Crystal; Space group; Case; Theory; Result
Pd8Te (palladium telluride); I4/mmm; +2.25% uniaxial strain along [110]; r²SCAN; average transverse strain -1.032 %
W2Ta3Ni; P4/mmm; -; HSE; cell volume per atom 16 A^3/atom
Ca2PdCuP2 (calcium palladium copper phosphide); P-6m2; +2% biaxial strain in the (0001) plane; DFT-LDA; "density of states within about 0.2 eV of the Fermi energy 0.339 states/eV per atom; E_strain 11.74 meV/atom; average in-plane normal stress (+ tensile, − compressive) 4.880 GPa"
Li-Yb-Sn compound LiYbSn; P-6m2; -; GGA-PBEsol; density of states within about 0.2 eV of the Fermi energy 0.410 states/eV per atom
Cs2SnCl2At2; I4/mmm; -; r²SCAN; "C13 4.72 GPa; C33 25.06 GPa; C44 2.22 GPa; Poisson's ratio (Hill) 0.319"
Ir-Mn-Ag compound IrMn3Ag2; Pm; -; HISS; "density of states within about 0.2 eV of the Fermi energy 0.345 states/eV per atom; spin polarisation near the Fermi level -15.96 %; largest local spin magnetic moment μ_spin 4.459 μB"
SnS2; -; sheet, +2.4% biaxial strain in its plane; HSE06@PBE; IP 7.5 eV
Fe-Ir compound Fe3Ir; P4/mmm; +2.4% biaxial strain in the (001) plane; GGA-PBEsol; "a-axis lattice constant 4.222 Å; lattice constant c 2.805 Å; theoretical density 11.95 g/cc; mean nearest-neighbour distance 2.534 Å; distance from iron to the closest atom in its first coordination shell 2.534 Å; maximum first-shell bond length around iron 2.534 Å"
Cs2SeI6; Fm-3m; -; r²SCAN; "lowest optical phonon frequency at Γ (imaginary shown as negative) 21.87 cm⁻¹; mean clamped-ion dielectric constant 5.481; direction-averaged n(0) 2.341; linear birefringence (e-ray index minus o-ray index) 0.000"
Na2Mn3Cl8 (sodium manganese chloride); R-3m; spins up-up-down; HSE; "largest local spin magnetic moment μ_spin 4.563 μB; ΔE vs. the calculation with initially parallel spins -2.639 meV per Mn atom"
CoIn2S4 (cobalt indium sulfide); I-4; -; GGA-PBEsol; ΔH_f -0.4 eV/atom
Fe-Pt-Pd-Ir compound Fe2PtPd3Ir2; Pmmm; on the lattice of Fe2PtPd3Ni2; r²SCAN; "density of states within about 0.2 eV of the Fermi energy 0.739 states/eV per atom; spin polarisation near the Fermi level 9.76 %; largest local spin magnetic moment μ_spin 3.352 μB"